Computed values

Pt₂SSe₃, isolated sheet, on the lattice of Ge2SSe3 by PBE (remark: doubtful) -> electron affinity (EA) 4.17 eV
AlNbAs₂Br₂, isolated sheet, +1.6% biaxial strain in its plane by LDA (remark: doubtful) -> electron affinity (EA) 5.25 eV
Zr4S5Se3, sheet, +0.8% biaxial strain in its plane by LDA -> electron affinity (EA) 5.49 eV
SnGeSe₂, isolated sheet, +4.5% biaxial strain in its plane by LDA -> electron affinity (EA) 4.18 eV
GeSSe, sheet by revPBE+D3(BJ) -> electron affinity (EA) 5.44 eV
Bi₂Te₂S, isolated sheet, +2.4% uniaxial strain along a shortest lattice vector by PBE -> electron affinity (EA) 4.69 eV
ScSbTe₃, isolated sheet by r2SCAN -> electron affinity (EA) 4.83 eV
In2GaSe2S, sheet, +1.5% uniaxial strain along a shortest lattice vector by LAK (remark: doubtful) -> electron affinity (EA) 4.09 eV
WMoS4, sheet by PBEsol -> electron affinity (EA) 4.17 eV
HfSSe, isolated sheet, +2.25% biaxial strain in its plane by HSEsol (remark: doubtful) -> electron affinity (EA) 4.70 eV
tin disulfide (SnS₂), isolated sheet, on the lattice of PtS2 by PBEsol -> electron affinity (EA) 5.13 eV
ScAsSe₂Te, isolated sheet, on the lattice of ScSbSe2Te by MS2 (remark: doubtful) -> electron affinity (EA) 4.70 eV
WSSe, isolated sheet, -0.75% uniaxial strain along a shortest lattice vector by PBEsol (remark: doubtful) -> electron affinity (EA) 3.30 eV
diphosphorus triselenide (P₂Se₃), isolated sheet, -1% uniaxial strain in its plane, at right angles to a shortest lattice vector by HSEsol -> electron affinity (EA) 3.35 eV
WMo₃S₈ (tungsten molybdenum sulfide), isolated sheet by PBEsol -> electron affinity (EA) 4.12 eV
CdBi₂Te₄ (cadmium bismuth telluride), isolated sheet, on the lattice of MnBi2Te4 by WC -> electron affinity (EA) 4.43 eV
yttrium chloride (YCl₃), isolated sheet, -1.5% biaxial strain in its plane by PBE -> electron affinity (EA) 3.33 eV
InGaSeTe, sheet, +2.4% biaxial strain in its plane by SCAN (remark: doubtful) -> electron affinity (EA) 4.57 eV
Bi₂Te₂Se, isolated sheet by PBE+D3(BJ) (remark: doubtful) -> electron affinity (EA) 4.25 eV
Sn₃Se₄S₂, isolated sheet, -2% uniaxial strain in its plane, at right angles to a shortest lattice vector by PBE -> electron affinity (EA) 5.25 eV
Sc₂SeTe₂, isolated sheet by r2SCAN -> electron affinity (EA) 4.93 eV
InGaS2, sheet, -1.5% biaxial strain in its plane by r2SCAN (remark: doubtful) -> electron affinity (EA) 4.22 eV
Bi₂SSe₂, isolated sheet by PBE -> electron affinity (EA) 5.09 eV
tin(II) iodide (SnI₂), isolated sheet by PBE -> electron affinity (EA) 3.97 eV